Calculated properties

RPBE predicts that a (013) slab of TiPt<sub>2</sub> (Immm) has a DFT-RPBE NH<sub>3</sub> adsorption energy of -0.73 eV.